1. melt-quenched amorphous InGaZnO$_4$ (quench rate 270 K/ps), Ga atom (bonded to 4 O at 1.82 to 1.90 Å), defect-free, quenched sample 3: LAK on r2SCAN geometries (remark: such values missed their lab check; a learned potential made the glass; the sign means little, as η is near 1) quadrupole coupling C_Q of ⁷¹Ga 11.9 MHz